When a single Re adatom on hydroxylated monoclinic HfO2(-111), with 2.3 terminal OH and 2.3 bridging OH per nm² (allowing chemical reaction with the surface) is calculated with r2SCAN+rVV10 (remark: this method missed its lab check; may include a change of the surface itself; it reacts with the surface, and a lower structure may well be missing), the atomic binding energy to the surface, referenced to the atom in vacuum (positive if bound) is 2.01 eV.
We ran PBE0-D3(BJ)//ωB97X-D3(BJ) on the gas-phase reaction of RuF5 with (CH3)2NNH2 to form Ru(CH3N(CH3)NH)F4 by proton transfer and HF elimination (remark: the same calculation in ωB97M-V missed its lab check on activation energies) and found that its enthalpic barrier at 298 K from infinitely separated reactants along the doublet reaction path is -143.5 kJ mol⁻¹.
When the reaction Ta-N + NH3 → Ta-NH2 + H-N of one molecule with one Ta-N bond in glassy Ta3N5 (at one 2.2 Å bond selected for low transition-state and product energies, attacked Ta coordinated by 6 N, leaving N by 3 Ta, Ta–N–Ta angles of 94° and 172° to the breaking bond) is calculated with r2SCAN+rVV10 (remark: not checked against measurements; a learned potential made the glass; other bonds change too; the search is unsure in glasses with a metal), the ΔE(free molecule + empty glass → pre-reaction complex) is 0.53 eV.
When a surface O atom (bonded to Zn, and to C of the adsorbate; accepting an H bond from O; 0.6 Å above the adsorbate-free surface's top heavy atom) beside intact adsorbed acetylacetone (enol) on hydroxylated wurtzite ZnO(0001), with 5.6 bridging OH per nm² (coverage 0.92 per nm²) is calculated with r2SCAN on r2SCAN+rVV10 geometries (remark: the slab has an unscreened polarization field; at best metastable, as a reacted form is lower; a bond of the surface opens), the ground-state QTAIM charge of O is -1.26 e and the QTAIM charge of O in the presence of the core hole, including the hole's charge is -0.74 e.